Task: estimate the r²SCAN+rVV10 result for RbTlAu2S2 (Amm2).
Answer: valence-band separation E_v1 − E_v2 0.91 eV

Q: What does r²SCAN+rVV10 give for Y2AgAuSe4 (P-6m2)?
A: The valence-band separation E_v1 − E_v2 is 0.00 eV.

Q: What does r2SCAN give for RaAg2SiS4 (I222)?
A: The valence-band separation E_v1 − E_v2 is 1.29 eV.

Task: estimate the r2SCAN result for Tl2ScF5 (C2/c).
Answer: valence-band separation E_v1 − E_v2 0.00 eV